compound & symmetry & case & functional & remark & result \\
\hline
N in place of O at the 180° domain wall on (010) in polar orthorhombic (Pca21) Hf0.5Zr0.5O2 & - & with the tetragonal pattern reversed and the polar layers in register, which is locally Pbca, cations ordered in planes that alternate along c, charge -1, defect at (0.25, 0.25, 0.25) of the non-polar parent's cell, 4-fold O site, one defect per 53 Å² of wall, wall moving with oxygen crossing the cation plane & LDA on r2SCAN+rVV10 geometries & not checked against measurements & activation energy for motion of an equal area of pristine domain wall 0.766 eV \\
gas-phase dissociative ionization e⁻ + PhNO2 → C6H4NO2 (SMILES O=[N+]([O-])c1[c]cccc1) + H⁺ + 2 e⁻ & - & parent molecule: nitrobenzene & ωB97M-V//ωB97X-D3(BJ) & - & thermodynamic threshold (T = 0 K) 18.41 eV \\
otherwise H-covered Si(001)-2×1 & - & band of the Ge-H stretch of GeH bonded to Ge and two Si (one mode per cell) at the reacting site after the step SnH4(g) → SnH3* + H* (at the two atoms of one dimer (bare Ge and bare Ge)), 2.4 nm² cell & rev-vdW-DF2 & the product may have lower forms & harmonic vibrational wavenumber ν̃ 1975 cm^-1 \\
amorphous In-Ga-Zn-O (In:Ga:Zn = 5:1:3) & - & O atom (bonded to 2 In and 3 Zn at 1.96 to 2.37 Å), pristine, quenched model 2 & LAK on r2SCAN geometries & such values missed their lab check; a learned potential made the glass & C_Q(¹⁷O) 1.28 MHz \\
two-atom system of uncharged N and K in free space & - & classical trajectories on the repulsive branch of the lowest potential curve found, at the stated c.m. energy & scalar-relativistic LDA & not checked against measurements & momentum-transfer cross section at 100 eV 2.00 Å²; momentum-transfer cross section at 300 eV 1.16 Å²; momentum-transfer cross section at 1000 eV 0.496 Å²; momentum-transfer cross section at 3000 eV 0.195 Å² \\
BN* + * → B* + N* on Si-terminated TaSi₂(10-12), with * a surface site & - & - & optB88-vdW//rev-vdW-DF2 & the same calculation in rev-vdW-DF2 missed its lab check & reaction barrier measured from the adsorbed reactant 0.89 eV \\
amorphous In-Ga-Zn-O (In:Ga:Zn = 3:1:1) & - & 42 In atoms, pristine, quenched model 4 & DFT (r2SCAN) & such values missed their lab check, which had only other elements; a learned potential made the glass & mean absolute ¹¹⁵In quadrupolar coupling constant C_Q over all sites 207 MHz; ⟨abs(C_Q)⟩ of ¹¹⁵In over the 20 sites with 5 In–O bonds each 214 MHz; ⟨abs(C_Q)⟩ of ¹¹⁵In over the 22 sites with 6 In–O bonds each 201 MHz \\
one Ta atom on free-standing monolayer 1H-WS2 with one S vacancy in the upper face & - & - & rev-vdW-DF2 on r2SCAN+rVV10 geometries & the same calculation in r2SCAN+rVV10 missed its lab check & binding energy at the most stable site, relative to the free atom (positive = bound) 5.86 eV; transition-state energy relative to the isolated atom, for passage through the sheet -1.95 eV; energy at the global minimum site vs. adatom on the pristine sheet -3.62 eV; energy change from an adatom on the pristine sheet to the transition state for crossing the sheet 0.29 eV \\
Nb & Im-3m & fully relaxed (110)[1-11] shear deformation & DFT-PBEsol & not checked against measurements & engineering shear strain γ at the ideal shear strength 21 % \\
XeF₂/H/Si₀.₅Ge₀.₅(100)-(2×1) with 1 ML H, i.e. one H per surface dimer atom & - & molecular adsorbate, areal density 0.82 nm⁻² & r2SCAN+rVV10 & one random arrangement of the alloy; at best metastable, as a reacted form is lower in r2SCAN+rVV10 & surface distortion energy 0.00 eV; molecular deformation energy on adsorption 0.01 eV; adsorbate-slab interaction energy, excluding deformation energies -0.34 eV; non-local van der Waals contribution to the adsorption energy -0.18 eV; change in zero-point energy upon adsorption 0.01 eV; maximum harmonic frequency of the adsorbate 540 cm^-1 \\
In₂O₃ with an amorphous structure & - & O atom (bonded to 3 In; 3.22 Å from the defect) at interstitial H (charge -1; as a hydroxyl; nearest metals In at 2.7 Å, In at 2.8 Å, In at 2.9 Å, In at 3.0 Å and In at 3.1 Å) & HSE06 on r2SCAN geometries & such values missed their lab check; a learned potential made the glass; it may ionize in a larger cell; metals trap two of the electrons, and in HSE06 such forms are almost never as stable as charge +1 & C_Q(¹⁷O) 4.91 MHz \\
reaction Ru(cymene)(chd)* → Ru(cyclo[CH2CHCHCHCHCH])(cymene)* + H* on Ru(0001) precovered with 0.6 cymene per nm² & - & 1.59 nm² cell, chd: 1,3-cyclohexadiene, cymene: p-cymene & r2SCAN+rVV10//rev-vdW-DF2 & the same calculation in rev-vdW-DF2 missed its lab check on clean surfaces' barriers & reaction barrier measured from the adsorbed reactant 1.02 eV; ETS(covered) − ETS(clean), both relative to the gas phase 0.52 eV \\
alpha-GaN & - & antimony-for-nitrogen substitution (Sb_N), charge +2, spin 1, about C1 symmetry, nucleus: Ga with 3 N at 1.89 to 1.92 Å and 1 Sb at 2.47 Å, 2.47 Å from the atom with the most spin & DD-PBE0 on HSE06 geometries & the ground state is unsure; the isotropic part lacks core polarization & gallium-69 contact hyperfine constant -40.9 MHz; Ga-69 dipolar hyperfine constant A_dip (A∥ = A_iso + 2A_dip) 12.1 MHz \\
bare monoclinic HfO2(-111) & - & band of the C-H stretch of CH3 bonded to N (the highest in wavenumber of 3 such; one mode per cell) at the reacting site after the step SiMe3(NMe2) → SiMe3* + NMe2*, 1.3 nm² cell & r2SCAN+rVV10 & not checked against measurements; the product may have lower forms & IIR per cell (E ⊥ surface) 0.0 km/mol \\
amorphous InGaZnO4 (cooled at 270 K/ps) & - & In atom (bonded to 5 O at 2.02 to 2.46 Å), defect-free, quenched sample 4 & r2SCAN with semicore states & such values missed their lab check, which had only other elements; a learned potential made the glass & indium-115 quadrupolar coupling C_Q 319 MHz \\
gas-phase dissociative electron attachment e⁻ + TiPhCl3 → TiPhCl2⁻ + Cl & - & - & PBE0-D3(BJ)//ωB97X-D3(BJ) & not checked against measurements & thermodynamic threshold (T = 0 K) 2.35 eV \\
Y/Ta co-substituted Pca2₁ HfO₂ (Y on 12.5% of cation sites, Ta on 12.5% of cation sites) & - & at zero stress, single quasirandom Hf₂₄Y₄Ta₄O₆₄ supercell without domain walls, tensor axes: 1 long axis, 3 along P (P = 0 in fluorite) & DFT-PBEsol & not checked against measurements & stiffness coefficient C44 86 GPa; stiffness coefficient C55 84 GPa; stiffness coefficient C66 125 GPa \\
amorphous In-Ga-Zn oxide (In:Ga:Zn = 4:2:3) & - & O atom (bonded to 3 In at 2.06 to 2.12 Å), defect-free, quenched sample 4 & r2SCAN with semicore states & such values missed their lab check; a learned potential made the glass & C_Q(¹⁷O) 5.23 MHz \\
IrH(PF₃)₃(a) → Ir(PF₃)₃(a) + H(a) on IrAl(110)-Al/Ir & - & - & optB88-vdW//rev-vdW-DF2 & the same calculation in rev-vdW-DF2 missed its lab check & reaction barrier measured from the adsorbed reactant 0.04 eV \\
Zn segregant at the Σ3 (112)[1-10] STGB in bcc Mo & - & 1 solute atom per 0.73 nm² & RPBE & the same calculation in r2SCAN missed its lab check & lowest segregation energy, referenced to a substitutional site in bulk Mo (negative values favour segregation) -0.16 eV \\
low quartz (SiO₂) & - & pair made of a fluorine-for-oxygen substitution and a missing oxygen atom (F_O–v_O), charge +1, atom: Si with 2 O at 1.59 to 1.60 Å, 1 F at 1.83 Å and 1 Si at 2.43 Å, 1.1 Å from the defect & PBEsol ΔSCF on r2SCAN geometries & such values missed their lab check; the frozen core may make Si's shifts 10 to 20% too large & ΔEB(Si 2p) relative to the perfect crystal 1.44 eV \\
gas-phase reaction Zn(C₂H₅)₂ + CH₃OH → Zn(C₂H₅)(CH₃O) + C₂H₆ & - & - & PBE0-D3(BJ)//ωB97X-D3(BJ) & the same calculation in ωB97M-V missed its lab check on activation energies & Δ‡H at 298 K (singlet PES, referenced to separated reactants) 53.1 kJ mol⁻¹ \\
graphite(0001) surface & - & one impact of a neutral 5 eV Ar atom, polar angle of incidence 45°, impact parameters of 1.26 Å and 0.43 Å with respect to two first-layer C atoms, surface temperature 0 K, depth counted downward from the top host atom & r2SCAN molecular dynamics & the total energy wasn't well conserved; one trajectory, not a mean & kinetic energy of the substrate at t = 1.3 fs 0.00 eV; kinetic energy of the substrate at t = 15.6 fs 0.01 eV; kinetic energy of the substrate at t = 28.6 fs 0.05 eV; kinetic energy of the substrate at t = 44.2 fs 0.50 eV; kinetic energy of the substrate at t = 62.4 fs 0.94 eV; kinetic energy of the substrate at t = 80.6 fs 1.00 eV \\
AlCl₃(ads) on freestanding ML-WS₂ & - & molecular adsorbate, areal density 0.72 nm⁻² & rev-vdW-DF2//r2SCAN+rVV10 & not checked against measurements & adsorption energy with respect to 1/2 Al₂Cl₆(g) -0.05 eV \\